Calculated properties

Crystal; Space group; Case; Method; Result
ordered CuIn₀.₅Ga₀.₅O₂; C2/m; -; DFT (r2SCAN); volume per atom 12.3 Å3/atom
brookite TiO2; Pbca; +3.6% shear strain between [010] and [001]; GFN1-xTB (tight binding); "strain energy per atom 2.396 meV per atom; shear stress component 2.227 GPa"
ordered W₀.₆Mo₀.₄Si₂; C2/m; [001] axis strained uniaxially by +0.5%; PET-OMAD-S (machine-learned potential); "strain energy per atom 0.388 meV per atom; uniaxial normal stress (compression negative) 1.821 GPa"
RbVAs₂O₈; R3̄; -; PBE+U; "lattice parameter along the a axis 5.012 angstrom; unit-cell parameter c 27.52 angstrom"
Pt₄C; Pm3̄m; -; DFT-LDA; calculated band gap E_g 0.00 eV
WVO₄; Cmmm; -; LDA+U; "DOS within ~0.2 eV of E_F 0.230 states/eV per atom; spin polarization around the Fermi energy 47.28 %; maximum local spin moment 1.831 μB"
MgCrPCl; R3m; -; DFT-LDA; calculated band gap E_g 0.00 eV
NiCu₈Sb₃; I4̄m2; [001] axis strained uniaxially by +1%; DFT (PBEsol); "DOS within ~0.4 eV of E_F 0.375 states/eV per atom; strain energy per atom 0.363 meV per atom; uniaxial normal stress (compression negative) 1.115 GPa"